DFT results

NaLi2VS2Se2 (space group Cmm2); DFT (PBEsol); isotropic aggregate VS: 1.355 km/s; Debye temperature ΘD from the average sound velocity: 144.2 K
BiInS2 (space group C2/m, No. 12), under 8 GPa pressure; TM; cell volume per atom: 22 Å3/atom
Al2B2AsP3 (space group Pm, No. 6); PBE0 (remark: doubtful: it includes the strain energy of another functional's geometry); excess enthalpy over a mechanical mixture of Pmn21 AlBP2 and Pmn21 AlBAs2: -15.88 meV per atom
NaRa2O6Br (space group Fm-3m), -0.5% biaxial strain in the (001) plane; PET-MAD-S 1.6+D3(BJ) (machine-learned potential); strain energy per atom: 0.375 meV per atom; mean in-plane stress σ∥ (positive = tensile): -0.845 GPa
GaHgRbF6 (space group P312, No. 149); DFT (r2SCAN); cell volume per atom: 18 Å3/atom
Cd3Zn2S5 (space group I-4m2); DFT (PBEsol); cell volume per atom: 22 Å3/atom
Ga4Te5Se (space group Cm, No. 8); rVV10; highest Γ-point phonon frequency of the simulation cell: 227.4 cm^-1
NaBC (space group P6_3/mmc, No. 194), (0001)-plane biaxial strain: +1.5%; r2SCANh; computed min. direct gap: 2.095 eV